Ru vacancy at the Al-terminated Ru2Al3(001) surface (Os2Al3 structure), bulk-truncated surface, most stable termination by DFT-PBEsol (remark: not checked against measurements; uses lower magnetic states in which it wasn't relaxed) -> effective formation energy at 300 °C relative to the stoichiometric bulk crystal 1.54 eV
atomic Si adsorbed on the Y-terminated (010) facet of YSi (structure type CrB), bulk-truncated surface, most stable termination by DFT (r2SCAN) (remark: not checked against measurements; this ideal face wouldn't be stable in equilibrium) -> effective formation energy at 300 °C relative to the stoichiometric bulk crystal -0.47 eV
Hf2Si [I4/mcm], Hf self-interstitial by DFT (r2SCAN) (remark: not checked against measurements) -> effective defect formation energy in the stoichiometric compound at 300 °C 7.60 eV
the Al vacancy on Al-terminated D022 Al3Hf(101), ideal cut, lowest-energy termination by DFT (r2SCAN) (remark: not checked against measurements) -> effective formation energy at 300 °C relative to the stoichiometric bulk crystal 0.17 eV
NiAl3 [Pnma], Al–vacancy pair on the Ni sublattice by RPBE (remark: the same calculation in r2SCAN missed its lab check on diffusion in compounds) -> effective defect formation energy in the stoichiometric compound at 300 °C 2.36 eV
Si atom adsorbed on the Si termination of CrB-type ZrSi(010), bulk-truncated surface, most stable termination by DFT (r2SCAN) (remark: not checked against measurements) -> effective formation energy at 300 °C relative to the stoichiometric bulk crystal 0.57 eV
Cu3Al [Pmmn], Al vacancy, with the a axis shorter than b by DFT-PBEsol (remark: the same calculation in r2SCAN missed its lab check on diffusion in compounds; its lowest form is Cu vacancy plus Cu on Al's site) -> effective defect formation energy in the stoichiometric compound at 300 °C 1.41 eV
single aluminum adatom on the aluminum/nickel-terminated (211) face of CsCl-structured NiAl, unreconstructed by DFT-PBEsol (remark: not checked against measurements) -> effective formation energy at 300 °C relative to the stoichiometric bulk crystal 0.22 eV
Rh2Si [Pnma], missing Si atom by DFT-PBEsol (remark: the same calculation in r2SCAN missed its lab check on diffusion in compounds) -> effective defect formation energy in the stoichiometric compound at 300 °C 1.71 eV
CuAl2 [I4/mcm], Al vacancy by DFT (r2SCAN) (remark: this method missed its lab check on diffusion in compounds) -> effective defect formation energy in the stoichiometric compound at 300 °C 1.22 eV
the Al vacancy on Al/Cu-terminated C2/m CuAl(20-1), ideal cut, cell with β = 125° by RPBE (remark: not checked against measurements; a lower form of the defect may exist; another, rearranged cut of this plane is lower; this ideal face wouldn't be stable in equilibrium) -> effective formation energy at 300 °C relative to the stoichiometric bulk crystal 0.80 eV
the Ti adatom on Si-terminated C49 TiSi2(010), ideal cut, lowest-energy termination by RPBE (remark: not checked against measurements; its lowest form is Si vacancy plus Ti on Si's site plus 2 × Si adatom; this ideal face wouldn't be stable in equilibrium) -> effective formation energy at 300 °C relative to the stoichiometric bulk crystal 0.78 eV
the Pt adatom on Al/Pt-terminated fluorite PtAl2(110), ideal cut by DFT (r2SCAN) (remark: not checked against measurements; this ideal face wouldn't be stable in equilibrium) -> effective formation energy at 300 °C relative to the stoichiometric bulk crystal 0.07 eV
the Si adatom on Ni/Si-terminated L12 Ni3Si(111), ideal cut by DFT-PBEsol (remark: not checked against measurements) -> effective formation energy at 300 °C relative to the stoichiometric bulk crystal 1.08 eV
Al vacancy on the Al-terminated (101) surface of D0_22 Al3V, bulk-truncated surface, most stable termination by DFT (r2SCAN) (remark: not checked against measurements; a lower form of the defect may exist; uses lower magnetic states in which it wasn't relaxed; this ideal face wouldn't be stable in equilibrium) -> effective formation energy at 300 °C relative to the stoichiometric bulk crystal 0.32 eV
MoAl5 [R-3c], Mo self-interstitial by RPBE (remark: not checked against measurements; its lowest form is Mo on Al's site plus Al interstitial) -> effective defect formation energy in the stoichiometric compound at 300 °C 5.98 eV, E_bind (Mo on Al's site and Al interstitial, energy cost of separating the pair) 0.50 eV
OsSi [Pm-3m], Si self-interstitial by DFT (r2SCAN) (remark: not checked against measurements; uses lower magnetic states in which it wasn't relaxed) -> effective defect formation energy in the stoichiometric compound at 300 °C 6.79 eV
the Al vacancy on Al/Cu-terminated D513 Cu2Al3(10-10), ideal cut, lowest-energy termination by RPBE (remark: not checked against measurements; its lowest form is Cu vacancy plus Cu on Al's site; a lower form of the defect may exist; this ideal face wouldn't be stable in equilibrium) -> effective formation energy at 300 °C relative to the stoichiometric bulk crystal 0.31 eV
CaSi2 [R-3m], interstitial Ca by RPBE (remark: not checked against measurements) -> effective defect formation energy in the stoichiometric compound at 300 °C 3.73 eV
Al vacancy on Al-terminated D019 Al3Y(10-11), bulk-truncated surface, most stable termination by RPBE (remark: not checked against measurements; uses lower magnetic states in which it wasn't relaxed; this ideal face wouldn't be stable in equilibrium) -> effective formation energy at 300 °C relative to the stoichiometric bulk crystal 0.21 eV
the Nb vacancy on Si-terminated C40 NbSi2(10-11), ideal cut by RPBE (remark: not checked against measurements; its lowest form is Si vacancy plus Nb vacancy plus Si adatom; may depend on the cell's size; may not be converged with the cell's size; uses lower magnetic states in which it wasn't relaxed; another, rearranged cut of this plane is lower; this ideal face wouldn't be stable in equilibrium) -> effective formation energy at 300 °C relative to the stoichiometric bulk crystal 0.23 eV
Al adatom on Al-terminated L12 Al3Sc(210), bulk-truncated surface, most stable termination by RPBE (remark: not checked against measurements; this ideal face wouldn't be stable in equilibrium) -> effective formation energy at 300 °C relative to the stoichiometric bulk crystal -0.30 eV
Si adatom on the Hf/Si-terminated (110) surface of FeB-type HfSi, unreconstructed by DFT (r2SCAN) (remark: not checked against measurements; another, rearranged cut of this plane is lower; this ideal face wouldn't be stable in equilibrium) -> effective formation energy at 300 °C relative to the stoichiometric bulk crystal -0.15 eV
HfSi2 [Cmcm], Hf–vacancy pair on the Si sublattice by DFT (r2SCAN) (remark: this method missed its lab check on diffusion in compounds) -> effective defect formation energy in the stoichiometric compound at 300 °C 4.07 eV